First-principles data

PET-MAD-S 1.6 (machine-learned potential) gives AgAl (P6̄m2) (remark: without LO-TO splitting) a top optical phonon of 236 cm-1.
DFT-PBEsol gives Co3NiGeSi3 (Pm) a theoretical band gap of 0.00 eV.